Relaxed structures from a DFT study of HBr adsorbed on bare tetragonal SrTiO3(001), SrO-ended

They can include metastable forms and reference structures, such as a clean host or a free molecule. Learned potentials proposed many of the starting structures, and made any amorphous part.

A slab (BrHO56Sr24Ti16), relaxed in r2SCAN+rVV10 with the first 40 atoms held:
98
Lattice="11.0046 0 0 0 11.0046 0 0 0 25" pbc="T T F"
O 5.495 0.001 5
O 10.998 0.001 5
O 2.754 2.752 5
O 8.257 2.752 5
O 5.495 5.503 5
O 10.998 5.503 5
O 2.754 8.255 5
O 8.257 8.255 5
Sr 2.751 0.003 5.193
Sr 8.253 0.003 5.193
Sr 5.499 2.754 5.193
Sr 11.001 2.754 5.193
Sr 2.751 5.505 5.193
Sr 8.253 5.505 5.193
Sr 5.499 8.256 5.193
Sr 11.001 8.256 5.193
Ti 5.501 0.002 6.918
Ti 11.003 0.002 6.918
Ti 2.749 2.753 6.918
Ti 8.252 2.753 6.918
Ti 5.501 5.505 6.918
Ti 11.003 5.505 6.918
Ti 2.749 8.256 6.918
Ti 8.252 8.256 6.918
O 4.061 1.313 6.957
O 9.564 1.313 6.957
O 1.31 1.441 6.95
O 6.812 1.441 6.95
O 4.188 4.064 6.958
O 9.69 4.064 6.958
O 1.437 4.192 6.951
O 6.939 4.192 6.951
O 4.061 6.816 6.957
O 9.564 6.816 6.957
O 1.31 6.943 6.95
O 6.812 6.943 6.95
O 4.188 9.567 6.958
O 9.69 9.567 6.958
O 1.437 9.694 6.951
O 6.939 9.694 6.951
O 0.026 0.036 8.918
Sr 8.25 -0.001 8.928
O 5.453 0.062 8.923
Sr 5.551 2.746 8.935
O 8.249 2.747 8.912
Sr 10.948 2.749 8.924
O 0.007 5.5 8.905
O 5.476 5.487 8.918
Sr 8.249 5.508 8.919
Sr 2.758 5.555 8.929
Sr 5.498 8.247 8.921
O 8.266 8.236 8.89
O 2.754 8.253 8.911
Sr 10.999 8.259 8.92
Sr 2.744 10.951 8.928
O 2.789 2.704 8.973
Ti 2.747 2.755 10.817
O 9.701 6.954 10.85
O 6.806 9.541 10.775
O 9.553 9.708 10.848
Ti 0.01 0.002 10.944
O 6.945 1.312 10.886
O 9.703 1.456 10.887
Ti 8.25 2.75 10.926
O 1.298 4.039 10.863
O 6.8 4.053 10.875
O 4.026 4.197 10.944
O 9.55 4.203 10.866
Ti 5.501 5.493 10.94
Ti 11.002 5.511 10.906
O 1.451 6.805 10.87
O 6.95 6.801 10.857
O 4.199 6.96 10.889
Ti 2.756 8.264 10.929
Ti 8.246 8.262 10.881
O 1.292 9.551 10.863
O 4.034 9.722 10.884
O 1.474 1.311 10.977
Ti 5.507 11.002 10.956
O 4.175 1.486 11.129
Sr 8.262 5.53 12.641
Sr 10.981 8.253 12.643
Sr 10.949 2.792 12.675
Sr 2.725 5.564 12.681
Sr 5.551 8.25 12.661
Sr 8.261 10.97 12.668
Sr 5.609 2.757 12.787
O 8.248 2.777 12.834
O 5.542 5.52 12.832
O 10.975 5.529 12.809
O 2.726 8.268 12.831
O 8.245 8.265 12.799
O 5.669 10.827 12.785
Sr 2.768 10.924 12.771
O 10.971 10.953 12.831
O 2.457 3.052 13.021
H 2.868 2.642 13.805
Br 4.044 1.477 15.259

A slab (BrHO56Sr24Ti16), relaxed in r2SCAN+rVV10 with the first 40 atoms held:
98
Lattice="11.0046 0 0 0 11.0046 0 0 0 25" pbc="T T F"
O 5.495 0.001 5
O 10.998 0.001 5
O 2.754 2.752 5
O 8.257 2.752 5
O 5.495 5.503 5
O 10.998 5.503 5
O 2.754 8.255 5
O 8.257 8.255 5
Sr 2.751 0.003 5.193
Sr 8.253 0.003 5.193
Sr 5.499 2.754 5.193
Sr 11.001 2.754 5.193
Sr 2.751 5.505 5.193
Sr 8.253 5.505 5.193
Sr 5.499 8.256 5.193
Sr 11.001 8.256 5.193
Ti 5.501 0.002 6.918
Ti 11.003 0.002 6.918
Ti 2.749 2.753 6.918
Ti 8.252 2.753 6.918
Ti 5.501 5.505 6.918
Ti 11.003 5.505 6.918
Ti 2.749 8.256 6.918
Ti 8.252 8.256 6.918
O 4.061 1.313 6.957
O 9.564 1.313 6.957
O 1.31 1.441 6.95
O 6.812 1.441 6.95
O 4.188 4.064 6.958
O 9.69 4.064 6.958
O 1.437 4.192 6.951
O 6.939 4.192 6.951
O 4.061 6.816 6.957
O 9.564 6.816 6.957
O 1.31 6.943 6.95
O 6.812 6.943 6.95
O 4.188 9.567 6.958
O 9.69 9.567 6.958
O 1.437 9.694 6.951
O 6.939 9.694 6.951
Sr 2.803 0.007 8.929
O 2.711 2.728 8.919
O 8.253 2.746 8.905
Sr 0 2.809 8.924
Sr 5.495 2.758 8.919
O 0.007 5.502 8.912
Sr 2.75 5.507 8.928
O 5.523 5.484 8.89
Sr 8.245 5.507 8.92
Sr 0.003 8.204 8.935
O 2.686 8.307 8.924
Sr 5.506 8.258 8.922
O 8.265 8.284 8.918
O 5.505 10.997 8.911
Sr 8.198 10.999 8.93
O 0.052 10.96 8.973
Ti 10.999 0.003 10.817
O 4.051 4.198 10.848
O 4.21 6.944 10.768
O 6.946 1.304 10.868
O 9.712 1.447 10.86
O 4.2 1.455 10.86
Ti 2.746 2.742 10.943
Ti 8.241 2.755 10.905
O 1.299 4.056 10.891
O 6.806 4.058 10.852
O 9.557 4.199 10.865
Ti 5.489 5.511 10.88
Ti 11.003 5.508 10.925
O 1.433 6.815 10.884
O 6.95 6.81 10.856
O 9.696 6.95 10.868
Ti 8.258 8.254 10.94
O 6.801 9.561 10.894
O 4.038 9.717 10.886
O 9.565 9.723 10.946
Ti 5.489 11.001 10.929
O 1.436 1.28 10.977
Ti 2.75 8.25 10.957
O 1.272 9.585 11.137
Sr 5.498 2.776 12.643
Sr 8.223 5.494 12.64
Sr 8.189 0.028 12.679
Sr 10.959 2.808 12.672
Sr 2.782 5.495 12.667
Sr 5.502 8.205 12.66
O 5.487 0.029 12.831
O 2.806 2.78 12.832
O 8.227 2.777 12.809
O 5.489 5.512 12.798
O 10.975 5.511 12.832
O 2.933 8.077 12.785
Sr 10.99 8.149 12.785
O 8.24 8.207 12.832
Sr 2.829 10.995 12.771
O 10.702 0.296 13.02
H 0.107 10.884 13.802
Br 1.279 9.709 15.255
